Calculated properties

* 2H-tungsten disulphide, substitutional antimony on the sulfur site (Sb_S): DD-RSH-CAM d_NN(Sb–W) at q = 0 2.71 Å, distance of the Sb atom from the lattice site, charge 0 0.39 Å